formula  symmetry  method  result
BaScF6  R-3m  DFT-r2SCAN  Im ε_inter at ħω = 3 eV 0.00; Im ε_inter at ħω = 5 eV 0.00
CoGeMn2  #123  DFT-r2SCAN  Im ε_inter at ħω = 0.5 eV 27; Im ε_inter at ħω = 0.75 eV 23; Im ε_inter at ħω = 1 eV 25; Im ε_inter at ħω = 1.25 eV 23; Im ε_inter at ħω = 1.5 eV 21; Im ε_inter at ħω = 2 eV 16
Pd8Si2Sn  #12  DFT-r2SCAN  Im ε_inter at ħω = 0.5 eV 74; Im ε_inter at ħω = 0.75 eV 31; Im ε_inter at ħω = 1 eV 19; Im ε_inter at ħω = 1.25 eV 18; Im ε_inter at ħω = 1.5 eV 18; Im ε_inter at ħω = 2 eV 17
AgZr5  #123  DFT-r2SCAN  Im ε_inter at ħω = 3 eV 14; Im ε_inter at ħω = 5 eV 7.4
Ag4La5Ni  #123  DFT-r2SCAN  Im ε_inter at ħω = 3 eV 9.5; Im ε_inter at ħω = 5 eV 5.7
Pt2CdZn  P4/mmm  DFT-r2SCAN  Im ε_inter at ħω = 3 eV 10; Im ε_inter at ħω = 5 eV 6.9
In2TaTi  #123  DFT-r2SCAN  Im ε_inter at ħω = 3 eV 14; Im ε_inter at ħω = 5 eV 13
GaPdSrZn2  #44  DFT-r2SCAN  Im ε_inter at ħω = 3 eV 5.8; Im ε_inter at ħω = 5 eV 5.4
AlZn7  #187  DFT-r2SCAN  Im ε_inter at ħω = 0.5 eV 52; Im ε_inter at ħω = 0.75 eV 13; Im ε_inter at ħω = 1 eV 8.2; Im ε_inter at ħω = 1.25 eV 28; Im ε_inter at ħω = 1.5 eV 64; Im ε_inter at ħω = 2 eV 57
Ga7MgZn2  #65  DFT-r2SCAN  Im ε_inter at ħω = 0.5 eV 98; Im ε_inter at ħω = 0.75 eV 79; Im ε_inter at ħω = 1 eV 53; Im ε_inter at ħω = 1.25 eV 49; Im ε_inter at ħω = 1.5 eV 66; Im ε_inter at ħω = 2 eV 40
CaGa6Ir  #123  DFT-r2SCAN  Im ε_inter at ħω = 3 eV 16; Im ε_inter at ħω = 5 eV 7.6
AlNiTa2  #99  DFT-r2SCAN  Im ε_inter at ħω = 0.5 eV 66; Im ε_inter at ħω = 0.75 eV 58; Im ε_inter at ħω = 1 eV 40; Im ε_inter at ħω = 1.25 eV 35; Im ε_inter at ħω = 1.5 eV 28; Im ε_inter at ħω = 2 eV 22